{"compound": "AuGa6La", "space_group": "P4/mmm", "method": "PET-OMAD-S (machine-learned potential)", "elastic constant C44 [GPa]": 32.58, "VRH Poisson's ratio": 0.401, "aggregate compressional wave velocity VP [km/s]": 3.406, "transverse wave speed cT in a polycrystalline solid [km/s]": 1.387, "Debye temperature from elastic wave velocities [K]": 174.1}
{"compound": "Al2AsGa2Sb3", "space_group": "P3m1", "method": "LDA", "remark": "without LO-TO splitting", "top zone-centre optical mode [cm^-1]": 336}
{"compound": "Al2GaN3", "space_group": "P3m1", "system": "-1% uniaxial strain parallel to [0001]", "method": "MACE-MPA-0 (machine-learned potential)", "cell volume per atom [Å³/atom]": 10.9}
{"compound": "Sc2O3", "space_group": "Pbcn", "method": "DD-r²SCANH", "calculated Eg (direct) [eV]": 6.331, "measured": "Sc2O3 (Ia-3): band gap 5.9 eV (single crystal)"}
{"compound": "HfS (hafnium monosulfide)", "space_group": "P63/mmc", "system": "in the unit cell of TiS", "method": "vdW-DF-cx", "N(E) within ~0.2 eV of EF [states/eV per atom]": 0.364, "avg. Fermi velocity vF [10⁵ m/s]": 4.750}
{"compound": "CF5NS2", "space_group": "P-1", "method": "HSE06+D3(BJ)", "calculated bandgap energy [eV]": 4.68}
{"compound": "MoSi2Zr", "space_group": "Pmc21", "method": "PET-OMat-S (machine-learned potential)", "shear modulus (VRH average) [GPa]": 80.48, "VRH Young's modulus [GPa]": 207.6, "highest zone-center phonon frequency of the computed cell [cm^-1]": 424.7, "VRH Poisson's ratio": 0.290, "aggregate compressional wave velocity VP [km/s]": 6.534, "transverse wave speed cT in a polycrystalline solid [km/s]": 3.554}
{"compound": "MgIn2Se2Te2", "space_group": "C2", "method": "PBEsol", "remark": "doubtful", "static dielectric constant ε0": 11.4}
{"compound": "Br4Cs2F2GeSn", "space_group": "Pm", "method": "HSE06", "theoretical density [g/cm^3]": 4.173, "average distance from each atom to its closest neighbor [angstrom]": 2.572, "length of lattice vector a [angstrom]": 8.672, "cell parameter along the b axis [angstrom]": 4.377, "lattice parameter c [angstrom]": 8.931, "β (conventional cell) [deg]": 106.9}
{"compound": "Hg2MgTe6Zn3", "space_group": "P3m1", "method": "HSE06", "remark": "without LO-TO splitting", "top zone-centre optical mode [cm^-1]": 275}
{"compound": "D022 Ni3Ta", "space_group": "I4/mmm", "system": "(100) in-plane biaxial strain of +2.4%, no out-of-plane cell relaxation", "method": "r2SCAN", "average distance from each atom to its closest neighbor [angstrom]": 2.576, "min. Ni–1NN distance [angstrom]": 2.576, "maximum first-shell bond length around nickel [angstrom]": 2.646}
{"compound": "In2Rh", "space_group": "Fm-3m", "method": "r2SCAN", "incompressibility [GPa]": 107}
{"compound": "TlMgZnBO3Br2", "space_group": "R3", "method": "vdW-DF-cx", "electron effective mass [m_0]": 0.56}
{"compound": "I4SeTl2", "space_group": "I4/mmm", "method": "optB88-vdW", "remark": "without LO-TO splitting", "top zone-centre optical mode [cm^-1]": 137}
{"compound": "PbHg2ZnTe4", "space_group": "R3m", "system": "on the lattice of CdHg2ZnTe4", "method": "CAM-B3LYP+SOC", "calculated bandgap energy [eV]": 2.49}
{"compound": "γ-C2S", "space_group": "Pnma", "method": "LDA", "E_f [eV per atom]": -3.51, "measured": "formation enthalpy -539 kcal/mol, or -3.339 eV/atom (γ, single crystal, 298 K)"}
{"compound": "ordered Ba1.25Sr0.75Au", "space_group": "Cm", "method": "PBEsol", "E_f [eV per atom]": -0.47}
{"compound": "Sc3Se2S2", "space_group": "C2/m", "system": "+1% biaxial strain in the (001) plane", "method": "MACE-MPA-0 (machine-learned potential)", "strain energy per atom [meV per atom]": 1.822, "direction-averaged in-plane stress σip (positive for tension) [GPa]": 1.336}
{"compound": "Mg2Pd3Sc", "space_group": "P4/mmm", "system": "+1.5% uniaxial strain parallel to [110]", "method": "PET-OMAD-S (machine-learned potential)", "min. optical phonon freq. at Γ (imag. as negative) [cm^-1]": 86.68}
{"compound": "TaTi5", "space_group": "P-62m", "method": "HSE06", "remark": "doubtful: the cell is unstable against strain in DFT", "elastic constant C44 [GPa]": 47.81, "VRH Poisson's ratio": 0.366, "aggregate compressional wave velocity VP [km/s]": 5.360, "transverse wave speed cT in a polycrystalline solid [km/s]": 2.461, "Debye temperature from elastic wave velocities [K]": 318.6}
{"compound": "Hf2Nb2CN2", "space_group": "Imm2", "method": "HSE06", "incompressibility [GPa]": 256}
{"compound": "HfLa2O7Zr", "space_group": "Cm", "system": "under an applied pressure of 5 GPa", "method": "LDA", "calculated Eg (direct) [eV]": 2.969}
{"compound": "ordered Ga0.4Al0.6As", "space_group": "C2", "method": "r2SCAN", "remark": "without LO-TO splitting", "top zone-centre optical mode [cm^-1]": 360}
{"compound": "HfS2Te2Zr", "space_group": "Cm", "method": "rev-vdW-DF2", "calculated bandgap energy [eV]": 0.00}
{"compound": "BaPb3S6Sr2", "space_group": "C2/m", "method": "r²SCAN0", "calculated bandgap energy [eV]": 3.37}
{"compound": "LaPdRhTi2", "space_group": "I4mm", "method": "MACE-MPA-0 (machine-learned potential)", "E_f [eV per atom]": -0.56}
{"compound": "CoMo3Rh2", "space_group": "P-6m2", "method": "r2SCAN", "theoretical density [g/cm^3]": 10.85, "average distance from each atom to its closest neighbor [angstrom]": 2.674, "length of lattice vector a [angstrom]": 2.731, "lattice parameter c [angstrom]": 13.09, "average nearest-neighbor distance at the 12-coordinate Co site [angstrom]": 2.676}
{"compound": "CdSeTe3Zn3", "space_group": "Amm2", "method": "HSE06", "E_f [eV per atom]": -0.66}
{"compound": "Hf2N3W", "space_group": "Immm", "method": "r²SCAN+SOC", "remark": "doubtful: it includes the strain energy of another functional's geometry", "E_f [eV per atom]": -1.22}
{"compound": "ClLiO2", "space_group": "Cmcm", "system": "under an applied pressure of 2 GPa", "method": "GW (G0W0@HSE06)", "calculated bandgap energy [eV]": 6.74}
{"compound": "F6KRbZr", "space_group": "P312", "method": "PET-MAD-S 1.6 (machine-learned potential)", "elastic constant C44 [GPa]": 9.34, "VRH Poisson's ratio": 0.291, "aggregate compressional wave velocity VP [km/s]": 3.190, "transverse wave speed cT in a polycrystalline solid [km/s]": 1.731, "Debye temperature from elastic wave velocities [K]": 209.2}
{"compound": "AlAs7In3Tl3", "space_group": "R3m", "method": "PBEsol", "cell volume per atom [Å³/atom]": 28.2}